orthorhombic Ru₃Pd₂Ge₂Si₃ (space group Cmmm, #65), under 3 GPa by WC (remark: doubtful) → density of states within about 0.2 eV of the Fermi level 0.313 states/eV per atom
Hf2CS2 (space group I4/mmm) by r2SCAN+rVV10 → density of states within about 0.2 eV of the Fermi level 0.080 states/eV per atom
hexagonal CoCu (space group P-6m2, #187) by RPBE → density of states within about 0.2 eV of the Fermi level 0.926 states/eV per atom, mean Fermi velocity 3.387 10⁵ m/s, spin polarisation near the Fermi level -64.71 %, largest spin moment on one atom 1.660 μB
CaEuAl8 (space group Cmmm) by PBE+U (remark: doubtful) → density of states within about 0.2 eV of the Fermi level 0.293 states/eV per atom, spin polarisation near the Fermi level 6.84 %
hexagonal Sn₂CGe (space group P6₃mc, #186), +2% equibiaxial strain in (0001) by PBEsol → density of states within about 0.2 eV of the Fermi level 0.182 states/eV per atom, energy relative to the unstrained cell 7.307 meV/atom, mean in-plane stress, positive in tension 2.686 GPa
TiPtSiGe (space group Pmn21), +2% uniaxial strain along [100] by PBEsol (remark: doubtful: the average over energy may be far from the value at the Fermi level itself, and can even change the other way) → density of states within about 0.2 eV of the Fermi level 0.398 states/eV per atom
tetragonal Fe₂PtPd (space group P4/mmm, #123) by PBEsol → density of states within about 0.2 eV of the Fermi level 0.618 states/eV per atom, mean Fermi velocity 4.313 10⁵ m/s, spin polarisation near the Fermi level -50.44 %, largest spin moment on one atom 2.914 μB
Lu₂CNIBr, nanosheet by r2SCAN+D3(BJ) → density of states within about 0.2 eV of the Fermi level 0.150 states/eV per atom
HfNb2CN2 (space group P3m1), +3% biaxial strain in the (0001) plane by r2SCAN → density of states within about 0.2 eV of the Fermi level 0.374 states/eV per atom
hexagonal TaGeC₂ (space group P6₃mc, #186), in the unit cell of TaSiC₂ by LDA → density of states within about 0.2 eV of the Fermi level 0.301 states/eV per atom
trigonal ordered Sn₀.₃₇₅Ge₀.₆₂₅ (space group P3m1, #156), under uniaxial strain of +2.25% in the [11-20] direction by PBEsol → density of states within about 0.2 eV of the Fermi level 0.153 states/eV per atom, energy relative to the unstrained cell 2.464 meV/atom, uniaxial stress, positive in tension 1.444 GPa
Sc4YN5 (space group I4/mmm) by PBE → density of states within about 0.2 eV of the Fermi level 0.023 states/eV per atom
tetragonal W₂NiCuAl₄ (space group P4/mmm, #123), -0.8% equibiaxial strain in (001) by PBEsol → density of states within about 0.2 eV of the Fermi level 0.921 states/eV per atom, energy relative to the unstrained cell 1.424 meV/atom, mean in-plane stress, positive in tension -1.750 GPa
monoclinic HfWV₂Si₄ (space group Pm, #6) by PBE → density of states within about 0.2 eV of the Fermi level 0.722 states/eV per atom, spin polarisation near the Fermi level -3.36 %, largest spin moment on one atom 0.623 μB
SiPb (space group P63mc) by r2SCAN (remark: doubtful) → density of states within about 0.2 eV of the Fermi level 0.043 states/eV per atom
rhombohedral HfSnS₄ (space group R-3m, #166) by PBEsol → density of states within about 0.2 eV of the Fermi level 0.513 states/eV per atom
orthorhombic zirconium monosilicide (ZrSi) (space group Cmmm, #65) by PBEsol → density of states within about 0.2 eV of the Fermi level 0.445 states/eV per atom, mean Fermi velocity 5.220 10⁵ m/s
rhombohedral In₄GaAsSb₄ (space group R-3m, #166), under 0.5 GPa by LAK → density of states within about 0.2 eV of the Fermi level 0.572 states/eV per atom
cubic MnPtAgGe (space group F-43m, #216) by PBEsol → density of states within about 0.2 eV of the Fermi level 0.368 states/eV per atom, mean Fermi velocity 5.676 10⁵ m/s, spin polarisation near the Fermi level -1.43 %, largest spin moment on one atom 3.668 μB
TiNb (space group Pmm2) by PBEsol → density of states within about 0.2 eV of the Fermi level 1.375 states/eV per atom
cubic Ag₃Sb (space group Pm-3m, #221) by r2SCAN+rVV10 → density of states within about 0.2 eV of the Fermi level 0.285 states/eV per atom
NaGaSSe, nanosheet by PBE → density of states within about 0.2 eV of the Fermi level 1.387 states/eV per atom
orthorhombic Hf₄Ta₃ (space group Imm2, #44), under 12 GPa by LDA → density of states within about 0.2 eV of the Fermi level 1.175 states/eV per atom
cubic platinum (Pt) (space group Fm-3m, #225) by PBE → density of states within about 0.2 eV of the Fermi level 1.770 states/eV per atom, mean Fermi velocity 4.305 10⁵ m/s, Drude plasma energy (mean over directions) 8.941 eV, resistivity times mean free path, ρλ (mean over directions) 3.447 10⁻¹⁶ Ω m²; vs experimental value: plasma energy 5.1 eV